First-principles data

Formula, Symmetry, Functional, Remark, Result
TaCoB, "Pnma, No. 62", r²SCAN, the magnetic order is undecided, site magnetic moment (max.) 0.37 Bohr magnetons; net magnetization 0.15 T; magnitude of the spin polarisation of the Fermi-level density of states 6 %; energy of the lowest non-ferromagnetic order relative to the ferromagnetic state 1 meV per magnetic atom
Ba7Ca8Cu(O2)16, "P1, No. 1", PBE0, -, atomic volume 14.6 Å^3/atom
Mg3TaPt12, "P4/mmm, No. 123", r²SCAN, -, D_calc 17.64 g/cm^3; formation energy with respect to competing phases 4 meV atom⁻¹; atomization energy per atom 5.77 eV/atom; D(EF) 0.72 per eV per atom
Mn2GaCr3S8, "R-3m, No. 166", r²SCAN, -, bulk modulus B0 88 GPa